Compound  Space group  Theory  Remark  Formation energy [eV per atom]
monoclinic Hf$_{4}$N$_{3}$  C2/m  r²SCAN  doubtful: two programs disagree under PBEsol  -1.7
rhombohedral Ga$_{4}$SSe$_{3}$Te$_{2}$  R3m  r2SCAN+D3(BJ)  -  -0.4
orthorhombic CrNb$_{3}$  Immm  AM05  doubtful: it includes the strain energy of another functional's geometry  0.1
orthorhombic Al$_{2}$BaB$_{2}$O$_{7}$  Cmcm  r2SCAN+rVV10  doubtful: it includes the strain energy of another functional's geometry  -3.2